Simulation summary

Calculations on the gas-phase addition Mo((CH3)3CN)2Cl2 + SiH4 → MoH(SiH3NC(CH3)3)((CH3)3CN)Cl2 with r2SCAN-D4//ωB97X-D3(BJ) (remark: not checked against measurements) yield a H(TS) − H(separated reactants) at 298 K on the singlet (S = 0) surface of 67.6 kJ/mol. Calculations on Tc on Al's site in alpha-Al2O3 [R-3c] (in its lowest form at each charge) with DFT (r2SCAN) (remark: the supercell may bias an open shell's anisotropy; not checked against measurements) yield a lowest principal value of the elastic dipole tensor for q = -1, E_F = E_VBM (positive = expansive) of 9.8 eV, an elastic dipole tensor, middle principal component, q = -1, E_F at VBM, positive if the defect expands the lattice of 18.3 eV and a P_max(q = -1, E_F = E_VBM), largest eigenvalue of the elastic dipole tensor (positive = expansion) of 18.3 eV. With rev-vdW-DF2//r2SCAN+rVV10, we obtain for the ligand transfer F* + SiCl4 → Cl* + SiFCl3, which hands Cl to the added Zr atom (originally bonded to 6 F; already with 1 Cl in place of as many F) on β-ZrF4(100) carrying one extra ZrF4 formula unit (1.54 nm² cell) (remark: not checked against measurements) a ΔE_ads before reaction (negative if bound) of -0.38 eV, a ΔE_r from isolated reactants to desorbed products of 0.02 eV, a reaction energy with products still adsorbed, relative to the separated reactants of -0.42 eV, an energy to desorb the gaseous product of 0.44 eV and a reaction energy from the separated reactants to the separated products, in the surface's lowest form found of -0.18 eV. With hybrid DFT (HSE06), we obtain for the point defect Au_{Zn} in sphalerite (ZnS) (in its lowest form at each charge) (remark: not checked against measurements) a ΔE_f (q = -1, E_F = E_VBM) at a hydrostatic volume change ΔV/V_0 = -1.5% of 39 meV, a ΔE_f (q = -1, E_F = E_VBM) at a hydrostatic volume change ΔV/V_0 = +1.5% of -38 meV, a formation energy shift for q = -1 at E_F = E_V under -2% in-plane biaxial strain on (001), energetically preferred orientation of -22 meV, a formation energy shift for q = -1 at E_F = E_V under +2% in-plane biaxial strain on (001), energetically preferred orientation of -141 meV, a strain-induced shift in formation energy for the lowest-energy defect orientation, uniaxial stress along [110], -1% strain, q = -1, E_F = E_VBM of -33 meV and a strain-induced shift in formation energy for the lowest-energy defect orientation, uniaxial stress along [110], +1% strain, q = -1, E_F = E_VBM of -37 meV. With DFT (r2SCAN), we obtain for interstitial O next to a vacancy of Li in Al3Li [Pm-3m] (remark: probably only metastable against splitting into two defects) a defect relaxation volume (216-site supercell) of 3.0 Å³, a shortest defect–Al distance of 1.80 Å, a separation between the O defect and the vacancy center of 1.74 Å and a net atomic charge of the O defect atom from Bader analysis of -1.87 e. Calculations on the band of the Ge-N stretch of N bonded to two C and Ge (one mode per cell) at the reacting site after the step SiMe3(NMe2) → SiMe3* + NMe2* on bare buckled-dimer Ge(100)-p(2×2) surface (1.3 nm² cell) with DFT (PBEsol) (remark: not checked against measurements; the product may have lower forms; rough, from few k-points) yield a total in-plane IR intensity per cell (both components added) of 42 km/mol. Calculations on interstitial Rh (Rh_{i}) diffusion in cubic RuSi [No. 221] with optB86b-vdW on r2SCAN geometries (remark: not checked against measurements) yield an E_m (3D) of 0.51 eV and a transition-state solution energy of Rh, highest saddle, vs. elemental bulk Rh of 7.02 eV. With DD-r2SCAN, we obtain for B on Si's site next to Ga on Si's site in alpha-quartz SiO2 [P3221] (in its lowest form at each charge) (remark: the pair may not be bound; not checked against measurements) a ΔV_rel (q = -2, E_F = E_V) of -5.5 Å³, a trace of the relaxation volume tensor for q = -2, E_F at the CBM of -46.9 Å³, a dΔE_f/dε for (001) in-plane biaxial strain (positive in tension), q = -2, ε_F = 0 at the VBM of 3 meV/%, a strain derivative of the defect formation energy for uniaxial stress along [100] (tensile strain positive), charge state -2, E_F at the VBM, minimum over defect orientations of -23 meV/% and a max. dE_f/dε over orientations (uniaxial stress ∥ [100], tensile ε > 0, q = -2, E_F = E_VBM) of 27 meV/%. With PBEsol on HSE06 geometries, we obtain for the S_{P}-V_{Ga} associate in zinc blende GaP (charge 0, spin 1, about C3v symmetry, nucleus: S with 3 Ga at 2.35 Å, part of the defect, 3.81 Å from the atom with the most spin) a quadrupole coupling constant (QCC) eQV_zz/h for sulfur-33 of 16.5 MHz and an atomic spin population (Voronoi partitioning) of 0.010 electrons. Calculations on water-solvated Ge(OGeH3)(GeH3)2-GeH3 (before any attack on the bond shown by the dash) with B3LYP-D4/C-PCM yield a r(Ge–Ge_leaving) of 2.450 Å. Calculations on the enol tautomer of acetylacetone adsorbed on bare Nb(110) (coverage 0.81 per nm², intact) with r2SCAN+rVV10 (remark: at best metastable, as a reacted form is lower in r2SCAN+rVV10) yield a shortest bond from adsorbate C to surface Nb of 2.26 Å, a shortest bond from adsorbate O to surface Nb of 2.18 Å, a largest change in C-O bond length on adsorption of 0.195 Å, a largest Δd(C-C) on adsorption of 0.084 Å and a largest change in O-H bond length on adsorption of -0.065 Å. With harmonic transition-state theory on RPBE//rev-vdW-DF2, we obtain for Cl elimination from adsorbed SiH2Cl2 to adsorbed SiH2Cl on Si-terminated IrSi(011) (lattice axes b < a < c) carrying 7.6 preadsorbed Si/nm² (1.57 nm² cell) a log10 of the probability of reaction per surface impingement from the gas at 300 °C of -11.7. With rev-vdW-DF2, we obtain for Ga in place of one Co atom 1.9 Å below the Co/Si-terminated CoSi2(110) surface (remark: this method missed its lab check on pure metals; metastable, as a structure with a displaced host atom lies lower) a reaction energy for substituting Ga for Co, consuming GaH3(g) and releasing 3/2 H2(g) and ferromagnetic Co(s) of 0.66 eV and a segregation energy E_seg with respect to the same type of site at a depth of 3.8 Å (negative if this site is favoured) of -0.20 eV. Calculations on the reaction Si-C + HBr → Si-Br + H-C of one molecule with one Si-C bond in CH2-bridged OSG (SiCOH) with CH2 at 25% of the bridging sites (modeled as Si32C16O48H32) (at one 1.87 Å bond picked for a low transition state, with the attacked Si bonded to 2 O and 2 C, and the leaving C to 2 H and 2 Si at angles of 109°, 110° and 111° to the bond) with r2SCAN+rVV10 (remark: this method missed its lab check on reaction energies; the glass is a bond-switching model) yield a reaction Gibbs energy at 25 °C and 1 bar partial pressure of each gas of 0.69 eV, a reaction Gibbs energy at 400 °C and 1 bar partial pressure of each gas of 1.26 eV and a reaction Gibbs energy at 900 °C and 1 bar partial pressure of each gas of 2.00 eV. With optB88-vdW//rev-vdW-DF2, we obtain for the reaction MoCp2Cl2* → MoCpCl2* + (Cp)* on Mo(110) precovered with 11.4 H per nm² (1.75 nm² cell) (remark: the same calculation in rev-vdW-DF2 missed its lab check on clean surfaces' barriers; the clean surface's value is doubtful; the clean surface was searched harder than the layer; DFT didn't follow the whole path; it binds differently on the clean surface) a ΔE_a,app (covered − clean), with gas-phase reference states of 1.95 eV. With r2SCAN+rVV10, we obtain for a single Ta adatom on 3% biaxially tensile-strained Ir(111) (remark: this method missed its lab check on metal adatoms; the program warned about an electronic state) an adatom binding energy relative to the free atom (negative = bound) of -8.850 eV.